Simulation summary

## ordered Sn0.25Si0.25Ge0.5 (space group P3m1)
mTASK results
theoretical band gap: 0.25 eV